First-principles data

formula  case  method  mean harmonic wavenumber weighted by IR intensity [1/cm]
H-terminated Si(100)-(2×1) (one H per dimer atom)  band of the bend of SiH bonded to three Si (2 modes per cell) at the reacting site before the step Si-H* + AlMe3 → Si-AlMe2* + CH4, simulation cell of 1.2 nm²  GGA-PBEsol  582